r²SCAN+rVV10 gives the reaction Si-H + H2 → Si-H + H2 of one molecule with one Si-H bond in a-SiC:H with 42 at.% H (modeled as Si$_{40}$C$_{44}$H$_{60}$) (at one 1.47 Å bond picked for a low transition state, with the attacked Si bonded to 1 H and 3 C, and the leaving H to 1 Si) (remark: not checked against measurements; the glass is a bond-switching model) an energy of the pre-reaction complex relative to the gas-phase molecule and the bare glass of 0.00 eV.